DFT results

vacant O site near the interface of amorphous Al2O3 on bixbyite-phase In2O3(001), 2.4 Å into the bixbyite In2O3 from interface 1, at a site bonded to 4 In by HSE06 (remark: one site in one model; one charge is only metastable; this method missed its lab check; includes rebonding) -> vertical level above valence band of bixbyite In2O3 (charge +1 to 0) 3.20 eV, reorganisation energy released in charge state 0 after vertical charge transition from +1 0.52 eV, vertical level above valence band of bixbyite In2O3 (charge 0 to +1) 1.19 eV, reorganisation energy released in charge state +1 after vertical charge transition from 0 1.49 eV, total mass-weighted displacement, +1/0 8.7 amu^½ Å